Simulation summary

Formula & Symmetry & System & Method & Remark & Result \\
\hline
cubic In$_2$O$_3$ & - & vacancy on the oxygen sublattice paired with tin substituting for indium (V$_\text{O}$–Sn$_\text{In}$), 6-fold O-coordinated In site, mean distance 2.19 Å, total magnetic moment 0 μB for q = +3 and 1 μB for q = +2 & r²SCAN & one charge is never the lowest (negative U); the pair isn't bound at some charges & mass-weighted displacement ΔQ between charge states +3 and +2 1.85 amu^½ Å; largest atomic displacement between the +3 and +2 charge states 0.12 Å \\
a-In-Zn-O (cation ratio In:Zn = 5:1) & - & O atom (bonded to 3 In; to 4 In without the defect; 2.94 Å from the defect) at an O vacancy (charge +2; the missing O was bonded to 2 In and 1 Zn; nearest metals Zn at 2.3 Å, In at 2.5 Å, In at 2.9 Å, Zn at 3.2 Å and In at 3.2 Å) & HSE06 on r2SCAN geometries & such values missed their lab check; a learned potential made the glass & C_Q(¹⁷O) 4.60 MHz \\
manganese diffusion along the (10$\bar{1}$1)[1$\bar{2}$10] symmetric tilt grain boundary in hexagonal close-packed ruthenium & - & - & r²SCAN & this method missed its lab check & energy penalty for substitutional occupancy by Mn relative to its most stable state there 0.00 eV; E(Mn_Ru + V_Ru pair) − E(most stable Mn state there) 1.98 eV; excess energy of interstitial or interstitialcy Mn over the most favorable Mn state there 4.15 eV \\
splitting of the Ge-Ge bond by HF under aqueous conditions in the Ge(GeH$_3$)(OH)$_2$-GeH$_3$ cluster representing germanium & - & 6 additional explicit water molecules, 1 M etchant, associative mechanism & r2SCAN-D4/SMD//B3LYP-D4 & this method missed its lab check; the change with temperature is unreliable; ωB97M-V's barriers for Ge and SiGe are far above those from measured etch rates & log10 of the per-bond transition state theory rate in s⁻¹ at 80 °C in 1 M etchant -6.4 \\
MgO & Fm-3m & interstitial Pd, in the lowest form on its migration path & HSE & not checked against measurements & lowest eigenvalue of the elastic dipole tensor in charge state +2, with the Fermi level at the VBM (positive for lattice expansion) 13.2 eV; middle principal elastic dipole moment at charge +2, Fermi level at VBM (sign convention: positive expands the crystal) 39.9 eV; largest eigenvalue of the defect force-dipole tensor at charge +2, with the Fermi level at the valence band edge (positive when the defect expands the lattice) 43.8 eV \\
the reaction (Cp)* → cyclo[CCHCHCHCH]* + H* on Al/Ru-terminated RuAl(110) & - & - & rev-vdW-DF2 & - & C-H bond length in the transition state (breaking bond) 1.59 Å; magnitude of the imaginary vibrational wavenumber at the saddle point, slab kept rigid 828 cm^-1; transition-state net Bader charge of the adsorbate -0.49 e; ZPVE correction to the forward barrier height -0.13 eV \\
hydroxylated α-cristobalite SiO$_2$(101) (single silanols, 4.9 OH/nm²) & - & N atom (in C6H16HfN2O; bonded to 2 C and Hf; N-C 1.44 to 1.45 Å, N-Hf 2.16 Å) of the adsorbed product of the step O-Hf(NEtMe)3* + O → O-HfO(NEtMe)2* + NEtMe (earlier: Hf(NEtMe)4 binds at O-H and loses NEtMe as HNEtMe), surface coverage 0.61 nm⁻² & r2SCAN ΔSCF on r2SCAN+rVV10 geometries & not checked against measurements; the product may have lower forms; about the mean of a spin-split line & N 1s core-level shift in the initial-state approximation, referenced to N bonded to 2 C and one Hf in the free Hf(NEtMe)4 molecule 2.93 eV \\
rhombohedral LaAlO$_3$ & R$\bar{3}$c & silicon interstitial defect (Si$_\text{i}$), minimum-energy geometry along the jump path & HSE & rough, as the host's stress is far from linear; depends on the cell's size; a rival form or path lies close; not checked against measurements & algebraically smallest eigenvalue of P$_{ij}$, the elastic dipole tensor, in the 0 charge state (positive if the crystal expands) 22.3 eV; median of the three elastic dipole tensor eigenvalues for the defect with charge 0 (positive when the crystal tends to expand) 28.6 eV; maximum eigenvalue of the elastic dipole tensor P$_{ij}$ for q = 0 (positive = expansive) 36.7 eV \\
WN & Pm-3m & dissolved V, rich limits set by the pure elements or spontaneous vacancies, ignoring other compounds & r²SCAN & not checked against measurements; this route is in doubt & activation energy for interstitial diffusion at equilibrium under W-rich conditions, referenced to the most stable site 6.79 eV; activation energy for interstitial diffusion at equilibrium under N-rich conditions, referenced to the most stable site 6.79 eV \\
monoclinic Ga$_2$O$_3$ & - & vacancy on the gallium sublattice paired with zirconium substituting for gallium (V$_\text{Ga}$–Zr$_\text{Ga}$), on a 4-coordinated Ga (⟨Ga–O⟩ = 1.84 Å) and a 6-coordinated Ga (⟨Ga–O⟩ = 2.00 Å), M = 1 μB (q = -1) and 0 μB (q = -2), metastable structure at q = -1, -2 & DD-r2SCAN & one charge is never the lowest (negative U) & charge-state transition level (−1/−2) referenced to the VBM 2.94 eV; charge-state transition level (−1/−2) under the CBM 2.60 eV \\
gaseous Rh(Me-amd)(cod) & - & name: (1,5-cyclooctadiene)(N,N'-dimethylacetamidinato)rhodium & G0W0@ωB97X-D3(BJ)//ωB97X-D3(BJ) & not checked against measurements & binding energy of occupied level 1, counted from the highest, with levels of like energy grouped 7.0 eV; binding energy of occupied level 2, counted from the highest, with levels of like energy grouped 7.2 eV; binding energy of occupied level 3, counted from the highest, with levels of like energy grouped 7.8 eV; binding energy of occupied level 4, counted from the highest, with levels of like energy grouped 7.8 eV; binding energy of occupied level 5, counted from the highest, with levels of like energy grouped 8.6 eV; binding energy of occupied level 6, counted from the highest, with levels of like energy grouped 9.1 eV \\
wurtzite GaN & P63mc & As on N's site next to Fe on Ga's site, charge +1, spin 2, about C3v symmetry, nucleus: Fe with 3 N at 1.91 Å and 1 As at 2.30 Å, part of the defect and with the most spin & HSE & may be spin-contaminated & spin density integrated over the atom's Voronoi cell 3.681 electrons; l = 0 projected spin population in the atom's PAW sphere 0.024 electrons; p-orbital spin population in the atom's PAW sphere 0.061 electrons; d-orbital spin population in the atom's PAW sphere 3.534 electrons \\